Calculated properties

DFT-r2SCAN predicts that F interstitial at the Σ5 (310)[001] symmetric tilt grain boundary in CsCl-type NiAl (solute coverage of one atom per 0.78 nm²) (remark: not checked against measurements) has a lowest segregation energy relative to an interstitial site in bulk NiAl (negative = favored) of -2.26 eV.